We ran r2SCAN meta-GGA on V_C near the SiO<sub>2</sub>/4H-SiC(11-20) interface (distance to interface 1: 5.3 Å, within 4H-SiC, site coordination: 4 Si) (remark: one site in one model; a metastable level in HSE06; the same calculation in HSE06 missed its lab check) and found that its (0/-1) charge transition level above the VBM of 4H-SiC is 2.35 eV and its (-1/-2) charge transition level above the VBM of 4H-SiC is 2.42 eV.